crystal; method; remark; Φ_m,eff [eV]
HfO2 with a NiTa metal gate; r2SCAN; "a learned potential made the glass; this method failed a lab check: effective work function on HfO₂"; 3.87